When RhPd2Ag [R-3m] is calculated with r²SCAN+SOC, the MAE per unit volume is 4.32 MJ/m³, the E_MAE is 1.6 meV per magnetic atom, the anisotropy field is 30 T, the magnetic hardness parameter κ is 6.48, the upper bound on (BH)_max is 26 kJ/m³ and the magnetic polarization J (spin only) is 0.36 T.
When Ti8Si2Sb [C2/m] is calculated with DFT-r2SCAN, the Ti 3d PDOS per atom integrated over occupied states is 3.0, the EF-referenced center of mass of the occupied Ti 3d partial DOS is -1.52 eV, the Si 3p PDOS per atom integrated over occupied states is 3.2, the EF-referenced center of mass of the occupied Si 3p partial DOS is -3.20 eV, the Sb 5s PDOS per atom integrated over occupied states is 1.5 and the EF-referenced center of mass of the occupied Sb 5s partial DOS is -10.66 eV.
We ran r²SCAN+rVV10 shifted to the HSE06 gap on C2H3Cl3GaN [Pnma] and found that its direct absorption edge (α = 1 μm⁻¹) is 6.73 eV, its calculated offset of the absorption onset above the band gap is 0.21 eV, its direct absorption edge (α = 10 μm⁻¹) is 6.86 eV, its direct-transition absorption coefficient α(589 nm) is 0.00 per μm and its ideal solar cell efficiency η (thickness L = 0.5 μm, direct absorption) is 0.0 %.
When CoMn2O6 [C2/m] is calculated with r²SCAN+U+rVV10, the magnetic moment is 0.78 μB/atom.
When LiPd5Tl2 [I4/mmm] is calculated with DFT-r2SCAN, the Pd 4d PDOS per atom integrated over occupied states is 9.4, the EF-referenced center of mass of the occupied Pd 4d partial DOS is -2.46 eV, the Tl 6s PDOS per atom integrated over occupied states is 1.3, the EF-referenced center of mass of the occupied Tl 6s partial DOS is -7.02 eV, the Tl 6p PDOS per atom integrated over occupied states is 1.9 and the EF-referenced center of mass of the occupied Tl 6p partial DOS is -3.29 eV.
When Co2Ge [Pnma] is calculated with DFT-r2SCAN, the DOS at EF is 0.58 per eV per atom.
We ran r²SCAN+U+rVV10 on PbMnCl6 [C2/c] and found that its average volume per atom is 24.4 Å3/atom.
When RbMnPaO5 [Cc] is calculated with r²SCAN+U, the μ0M is 0.26 T.